DFT results

HISS gives a Si dangling bond (backed by three O) with added O near the interface of SiO2 on the polar faces of 4H-SiC (4.6 Å into a-SiO2 from interface 1, SiO2/4H-SiC(0001) (Si face)) (remark: one site in one model; a lower structure may be missing; the passivant also bonds to other atoms; the same calculation in HSE06 missed its lab check) a transition level above valence band of 4H-SiC (0/-1) of 0.97 eV. r2SCAN predicts that an O vacancy near the interface of Al2O3 on 4H-SiC(0001) (1.8 Å into the amorphous Al2O3 from interface 2, the C face, (000-1), of 4H-SiC against Al2O3, at a site bonded to 3 Al) (remark: one site in one model; the glass itself may hold the carrier; includes a wider rearrangement of the stack; not converged with the cell's size; a lower structure may be missing; the same calculation in HSE06 missed its lab check) has a transition level above valence band of 4H-SiC (+2/+1) of 0.36 eV.